Calculated properties

CHCHC* on Si/Ti-terminated Ti₅Si₃(0001) was studied in rev-vdW-DF2 (remark: the program warned about an electronic state), where its Bader charge on the adsorbate (net) equals -2.05 e, its Δφ on adsorption at 1.44 nm² per adsorbate equals -0.19 eV and its ω_max of the adsorbate (harmonic) equals 2997 cm-1.
Within r2SCAN+rVV10, a P-3m1 hexagonal La₂O₃ (011̄1) film, free-standing, 6 cation layers (indexing cell 3.9 × 3.9 × 6.1 Å, surface cell 2×1, H₂O coverage per face: 8 per 55 Å²) (remark: the same calculation in HSE06 missed its lab check; some molecules are loosely bound and turn easily; sensitive to the arrangement of H; the k-mesh can miss a band edge) is found to have an ionisation energy from the bulk band edge (mean of both faces) of 5.17 eV.
gaseous NbCl4(NHtBu) (name: (tert-butylamido)tetrachloroniobium) was studied in ωB97X-D3(BJ), where its vibrational zero-point energy equals 3.929 eV.
F⁻-induced Si–Si bond scission in the silicon model cluster Si(OH)₃–SiF₃ in water (plus 3 explicit H2O, etchant conc. 1 M, proceeding associatively) was studied in ωB97M-V/C-PCM//B3LYP-D4 (remark: this method missed its lab check; the change with temperature is unreliable), where its per-bond log10 TST rate (rate in s⁻¹) for 1 M etchant at T = 80 °C equals 8.6.
the reaction Pt(Cp)* + O* → Pt* + cyclo[CH(O)CHCHCHCH]* on Pt(111) was studied in r2SCAN+rVV10//rev-vdW-DF2 (remark: the same calculation in rev-vdW-DF2 missed its lab check; the saddle is only one stage's, and another may be higher; a much lower path may exist; DFT didn't follow the whole path), where its energy barrier measured from the isolated adsorbed reactants equals 1.58 eV.
a C dangling bond (backed by three Si, a C adatom over a second-layer C) with added F near the interface of nitrided SiO2 on the polar faces of 4H-SiC (0.4 Å into the amorphous SiO2 from interface 1, the Si face, (0001), of 4H-SiC against nitrided SiO2) was studied in HSE06 hybrid DFT (remark: one site in one model), where its total spin moment in charge state +1 equals 1 μ_B, its closest-neighbor bond length of the F atom, to C, charge state +1 equals 1.367 angstrom, its atomic charge of F in the intrinsic atomic orbital basis, charge state +1 equals -0.27 e and its largest Hirshfeld-projected spin on any one atom, an Si atom, charge state +1 equals 0.24 μ_B.
Within HSE06 on r2SCAN geometries, an O atom (bonded to 4 Zn at 1.95 to 2.09 Å) in amorphous In-Zn oxide (In:Zn = 1:3) (defect-free, quenched sample 7) (remark: such values missed their lab check; a learned potential made the glass) is found to have a C_Q(¹⁷O) of 1.99 MHz.
A defect pair of W on the Hf site and Al on the Hf site in monoclinic HfO₂ (charge 0, spin 1/2, about C1 symmetry, nucleus: Hf with 7 O at 2.03 to 2.31 Å, 3.49 Å from the atom with the most spin) was studied in r2SCAN on HSE06 geometries (remark: hardly checked against measurements for such a metal; the isotropic part lacks core polarization), where its A_iso(¹⁷⁷Hf) equals 6.30 MHz and its axial part (A∥ − A_iso)/2 of the ¹⁷⁷Hf hyperfine tensor equals -0.20 MHz.
Within DFT (PBEsol), wurtzite GaN with Mg on 8.33% of the cation sites and Si on 8.33% of the cation sites ((0001) film at +2% biaxial strain, one quasi-random Ga40Mg4Si4N48 cell) (remark: not checked against measurements) is found to have an a-axis lattice constant of 3.239 angstrom and a c of 5.118 angstrom.
the vapor-phase conversion of ReCl₅ and BH₃ into ReHCl₄ and BH₂Cl by exchange of ligands was studied in transition-state theory with Eckart tunneling on ωB97M-V//ωB97X-D3(BJ) (ωB97X-V for some structures) (remark: not checked against measurements; overstated, as the saddle lies below the reactants; strong spin-orbit coupling is left out), where its common logarithm of the high-pressure limiting rate coefficient in cm³ molecule⁻¹ s⁻¹ at 100 °C equals -11.5, its common logarithm of the high-pressure limiting rate coefficient in cm³ molecule⁻¹ s⁻¹ at 200 °C equals -11.6, its common logarithm of the high-pressure limiting rate coefficient in cm³ molecule⁻¹ s⁻¹ at 300 °C equals -11.6 and its common logarithm of the high-pressure limiting rate coefficient in cm³ molecule⁻¹ s⁻¹ at 400 °C equals -11.6.
a-In-Ga-Zn-O (In:Ga:Zn = 1:4:1) containing an H_i defect (model 6 (174 atoms/cell)) was studied in HISS + transition-state theory with r2SCAN prefactors (remark: a learned potential made the glass; the activation energy is too high, to judge by measurements), where its activation energy Ea for diffusion of the defect with charge +1 between 100 and 400 °C equals 1.36 eV and its log10 of the diffusion pre-exponential factor D0 in cm²/s, charge state +1, 100 to 400 °C equals -1.3.
An O atom (bonded to 2 Ga and 1 Zn; 3.03 Å from the defect) at interstitial H (charge -1; as H on metal; nearest metals Ga at 1.6 Å, Zn at 1.8 Å, Zn at 3.0 Å, Ga at 3.4 Å and Ga at 3.4 Å) in amorphous Ga-Zn oxide (Ga:Zn = 2:1) was studied in r2SCAN meta-GGA (remark: not checked against measurements; a learned potential made the glass; usually not the lowest form at this charge; without the cell's charged background, about 0.2 eV higher per unit of positive charge; with the core hole its sign may differ), where its O 1s BE shift (initial state only) vs. mean O BE of the defect-free film equals -0.74 eV and its initial-state contribution to the O 1s binding energy shift, referenced to the same atom with no defect present equals -0.23 eV.